- a-InGaZnO<sub>4</sub> (6.9 OH/nm²), surface In atom (bonded to 4 O, and to 2 F of the adsorbate; 1.3 Å below the adsorbate-free surface's top heavy atom) beside reacted MoF6 (turned into F6MoO (with O from the slab, on In and Zn)), coverage 0.86 per nm²: r2SCAN on r2SCAN+rVV10 geometries (remark: one small patch, and a learned potential made the glass; the surface is metastable, as it has a lower form; other products may be lower) Bader charge on In in the ground state 2.02 e, final-state Bader charge of In, including the core-hole charge 2.48 e
- fluorinated bixbyite In<sub>2</sub>O<sub>3</sub>(111) surface (10.1 F/nm²), surface In atom (bonded to 4 F and 3 O; 2.1 Å below the surface's top heavy atom): r2SCAN on r2SCAN+rVV10 geometries (remark: one of several forms of this termination) Bader charge on In in the ground state 2.08 e, final-state Bader charge of In, including the core-hole charge 2.55 e